Calculated properties

* a C dangling bond (backed by three Si) near the interface of SiO2 on the polar faces of 4H-SiC (model 2), 0.9 Å into the 4H-SiC from interface 2, the C face, (000-1), of 4H-SiC against SiO2: TASK (remark: one site in one model; one charge is only metastable; the same calculation in HSE06 failed its lab check) E(+1/0) − E_V in terms of the 4H-SiC valence band edge -0.42 eV